Simulation summary

* wurtzite ZnO (space group P63mc, no. 186), N-vacancy pair (N(O)–V(Zn)), charge 0, spin 1/2, about C1 symmetry, nucleus: Zn with 4 O at 1.94 to 2.06 Å, 2.89 Å from the atom with the most spin: r2SCAN on HSE06 geometries (remark: this charge is never the stable one) zinc-67 nuclear quadrupole coupling constant (NQCC) 20.3 MHz, site spin magnetisation (Voronoi-cell integration) 0.005 electrons
* InGaZnO4 (space group P2/m, no. 10), Hg substitutional on Ga (Hg(Ga)), Ga and Zn ordered in rows, charge 0, spin 1/2, about Cs symmetry, nucleus: Zn with 5 O at 1.98 to 2.18 Å, 2.07 Å from the atom with the most spin, mean of 2 alike: r2SCAN on HSE06 geometries zinc-67 nuclear quadrupole coupling constant (NQCC) 14.5 MHz, site spin magnetisation (Voronoi-cell integration) 0.003 electrons